compound; system; method; remark; quadrupole coupling C_Q of ⁷¹Ga [MHz]; field-gradient asymmetry η
amorphous 5:1:3 indium-gallium-zinc oxide; "Ga atom (with a share of the trapped electrons; neighbours O at 1.86, 1.91 and 1.94 Å; nearest metal Zn at 2.38 Å; 1.71 Å from the defect) at an O vacancy (charge 0; the missing O was bonded to 2 In, 1 Ga and 1 Zn; nearest metals Ga at 1.7 Å, Zn at 1.7 Å, In at 2.5 Å, In at 3.0 Å and Ga at 3.5 Å)"; DFT-r2SCAN; "such values missed their lab check; a learned potential made the glass"; -26.4; 0.41